Simulation summary

Within OFR2, cubic CrPt7 (space group Fm-3m) is found to have a heat of formation of -0.13 eV per atom.

trigonal K2LiCrH6 (space group P-3m1) was studied in DFT (LDA) (remark: doubtful: it includes the strain energy of another functional's geometry), where its heat of formation equals -0.37 eV per atom.

orthorhombic PbMn2STe2 (space group Imm2) was studied in PET-OMat-S (machine-learned potential) (remark: not the ground state), where its heat of formation equals -0.22 eV per atom.

cubic Ba4P2S (space group Fd-3m) was studied in DFT-PBEsol, where its heat of formation equals -1.27 eV per atom.

Within DFT-HSE06, monoclinic Cu2SiSe3 (space group Cm) (Cm order with 50% unlike pairs) (remark: doubtful: it includes the strain energy of another functional's geometry) is found to have a heat of formation of -0.30 eV per atom.

Within DFT-r2SCAN, tetragonal NiAgIr6 (space group P4/mmm) is found to have a heat of formation of 0.28 eV per atom.

tetragonal Hf5Fe4Ge (space group P4/mmm) was studied in DFT-HSE06 (remark: doubtful: it includes the strain energy of another functional's geometry), where its heat of formation equals 0.09 eV per atom.

Within AM05, orthorhombic V3C (space group Cmcm) (remark: doubtful: it includes the strain energy of another functional's geometry) is found to have a heat of formation of -0.40 eV per atom.

Within DFT-HSE06, cubic La6LuGaO (space group F-43m) (remark: doubtful: it includes the strain energy of another functional's geometry) is found to have a heat of formation of -0.69 eV per atom.

Within DFT-PBEsol, trigonal MgCd3Se3Te (space group P3m1) is found to have a heat of formation of -0.66 eV per atom.

Within DFT-r2SCAN, trigonal CaNa2Se2 (space group P-3m1) is found to have a heat of formation of -1.65 eV per atom.

Within DFT-PBEsol, rhombohedral Zn3InFeO6 (space group R3m) is found to have a heat of formation of -1.46 eV per atom.

monoclinic Ag2CaI4 (space group C2/m) was studied in DFT-r2SCAN, where its heat of formation equals -1.08 eV per atom.

B4N3P (space group Amm2) was studied in DFT-HSE06 (remark: doubtful: it includes the strain energy of another functional's geometry), where its heat of formation equals -0.60 eV per atom.

HfZr2Pt4As4 (space group Pm) was studied in SevenNet-l3i5 (machine-learned potential), where its heat of formation equals -0.85 eV per atom.

rhombohedral HfAuF6 (space group R-3) was studied in RPA@r2SCAN, where its heat of formation equals -2.60 eV per atom.

Within DFT-r2SCAN, tetragonal Ag5Au2 (space group I4/mmm) is found to have a heat of formation of -0.02 eV per atom.

Within optB86b-vdW, Cu7Pb (space group I4/mmm) (remark: doubtful: it includes the strain energy of another functional's geometry) is found to have a heat of formation of 0.15 eV per atom.

Pd2NiPtGe2 (space group P-4m2) was studied in RPA@r2SCAN, where its heat of formation equals -0.46 eV per atom.

Within DFT-r2SCAN, monoclinic Li2In2SiS6 (space group Cc) is found to have a heat of formation of -1.06 eV per atom.

Ti4Ru (space group I4/m) was studied in LAK (remark: doubtful: it includes the strain energy of another functional's geometry), where its heat of formation equals -0.33 eV per atom.

monoclinic Sr2CrNbO6 (space group C2/m) (spins ferromagnetic) was studied in DFT-r2SCAN (remark: doubtful: it includes the strain energy of another functional's geometry), where its heat of formation equals -3.11 eV per atom.

Within MACE-MPA-0 (machine-learned potential), orthorhombic Ba3WN3 (space group Cmcm) is found to have a heat of formation of -0.67 eV per atom.

Within r2SCAN+D3(BJ), rhombohedral AgSbO2 (space group R-3m) is found to have a heat of formation of -0.34 eV per atom.

Within DFT-PBEsol, tetragonal Ag8Ge (space group I4/mmm) is found to have a heat of formation of 0.03 eV per atom.

orthorhombic HfSi3C4 (space group Amm2) (Imm2 order with 42% unlike pairs) was studied in PET-OMat-S (machine-learned potential), where its heat of formation equals -0.05 eV per atom.

orthorhombic Sr2Rh2Pd (space group Immm) was studied in DFT (LDA) (remark: doubtful: it includes the strain energy of another functional's geometry), where its heat of formation equals -0.34 eV per atom.

orthorhombic Mg2Hg2S3Se (space group Cmm2) was studied in MACE-MPA-0 (machine-learned potential), where its heat of formation equals -0.75 eV per atom.

MoPtSe2Te2 (space group P-3m1) was studied in DFT-r2SCAN (remark: doubtful: it includes the strain energy of another functional's geometry), where its heat of formation equals -0.27 eV per atom.

tetragonal Na3TaS4 (space group I-42m) was studied in DFT-r2SCAN, where its heat of formation equals -1.32 eV per atom.

tetragonal CuGe4Se3Te2 (space group I4mm) was studied in MACE-MPA-0 (machine-learned potential), where its heat of formation equals -0.11 eV per atom.

Within MACE-MPA-0 (machine-learned potential), rhombohedral Au5Ge (space group R32) is found to have a heat of formation of 0.05 eV per atom.